DFT results

CHCCHCCHCHO* + O* → CHCCHCCHCO* + OH* step on the (0001) surface of Ru by harmonic transition-state theory on RPBE//rev-vdW-DF2 → base-10 logarithm of the per-site forward rate constant in s⁻¹ at 200 °C and unit coverages -1.7, base-10 logarithm of the per-site forward rate constant in s⁻¹ at 300 °C and unit coverages 1.0, base-10 logarithm of the per-site forward rate constant in s⁻¹ at 400 °C and unit coverages 2.9, log10 kb (s⁻¹ per site, unit coverages) at 300 °C 2.7
H₂O* + I* → HI* + OH* step on the (321) surface of Mo by harmonic transition-state theory on optB88-vdW//rev-vdW-DF2 (remark: the same calculation in rev-vdW-DF2 missed its lab check on barriers) → base-10 logarithm of the per-site forward rate constant in s⁻¹ at 200 °C and unit coverages 4.0, base-10 logarithm of the per-site forward rate constant in s⁻¹ at 300 °C and unit coverages 5.4, base-10 logarithm of the per-site forward rate constant in s⁻¹ at 400 °C and unit coverages 6.3, log10 kb (s⁻¹ per site, unit coverages) at 300 °C 11.0
dissociation of adsorbed SiHOC(CH₃)(CHC(CH₃)(O)) into acac* and SiH* on Ir(211), acac: acetylacetonate by harmonic transition-state theory on rev-vdW-DF2 (remark: this method missed its lab check on barriers) → log10 of the rate constant of the forward reaction in s⁻¹ at 200 °C 8.0, log10 of the rate constant of the forward reaction in s⁻¹ at 300 °C 8.9, log10 of the rate constant of the forward reaction in s⁻¹ at 400 °C 9.6, log10 kb (s⁻¹ per site, unit coverages) at 300 °C 3.3
reaction of adsorbed SiCl with adsorbed H to give adsorbed HCl and adsorbed Si on the Si-terminated (110) surface of Mo₃Si by harmonic transition-state theory on RPBE//rev-vdW-DF2 (remark: only an estimate, as no saddle converged) → base-10 logarithm of the per-site forward rate constant in s⁻¹ at 200 °C and unit coverages 0.9, base-10 logarithm of the per-site forward rate constant in s⁻¹ at 300 °C and unit coverages 3.2, base-10 logarithm of the per-site forward rate constant in s⁻¹ at 400 °C and unit coverages 4.8, log10 kb (s⁻¹ per site, unit coverages) at 300 °C 9.3
hexagonal MoSi₂(101̄1) surface reaction SiH₄(ad) + F(ad) → SiH₃(ad) + HF(ad) (Si termination) by harmonic transition-state theory on optB88-vdW//rev-vdW-DF2 (remark: the same calculation in rev-vdW-DF2 missed its lab check on barriers) → base-10 logarithm of the per-site forward rate constant in s⁻¹ at 200 °C and unit coverages -7.3, base-10 logarithm of the per-site forward rate constant in s⁻¹ at 300 °C and unit coverages -4.0, base-10 logarithm of the per-site forward rate constant in s⁻¹ at 400 °C and unit coverages -1.7, log10 kb (s⁻¹ per site, unit coverages) at 300 °C 2.4
reaction Rh(C2H4)2(Cp)* → Rh(C2H4)(Cp)* + C2H4* on Rh(111) precovered with 1.3 (Cp) per nm², supercell area of 1.57 nm² by harmonic transition-state theory on r²SCAN+rVV10//rev-vdW-DF2 (remark: the same calculation in rev-vdW-DF2 missed its lab check on clean surfaces' barriers; the slab's lower magnetic state isn't used; may be too fast, as any rise to the separated fragments isn't counted) → log10 of the rate constant of the forward reaction in s⁻¹ at 200 °C 2.6, log10 of the rate constant of the forward reaction in s⁻¹ at 300 °C 4.7, log10 of the rate constant of the forward reaction in s⁻¹ at 400 °C 6.3
the reaction TiI4* + AlCl2* → AlCl2I* + TiI3* on Al-terminated Al3Ti(110) by harmonic transition-state theory on r²SCAN+rVV10//rev-vdW-DF2 (remark: the same calculation in rev-vdW-DF2 missed its lab check on barriers; may include the slab's own magnetism) → base-10 logarithm of the per-site forward rate constant in s⁻¹ at 200 °C and unit coverages 9.7, base-10 logarithm of the per-site forward rate constant in s⁻¹ at 300 °C and unit coverages 10.2, base-10 logarithm of the per-site forward rate constant in s⁻¹ at 400 °C and unit coverages 10.5, log10 kb (s⁻¹ per site, unit coverages) at 300 °C 9.1
the reaction SiCl2SiCl3* → SiCl3* + SiCl2* on Si-terminated CoSi2(111) by harmonic transition-state theory on r²SCAN+rVV10//rev-vdW-DF2 (remark: the same calculation in rev-vdW-DF2 missed its lab check on barriers) → log10 of the rate constant of the forward reaction in s⁻¹ at 200 °C 6.8, log10 of the rate constant of the forward reaction in s⁻¹ at 300 °C 7.7, log10 of the rate constant of the forward reaction in s⁻¹ at 400 °C 8.4, log10 kb (s⁻¹ per site, unit coverages) at 300 °C -0.4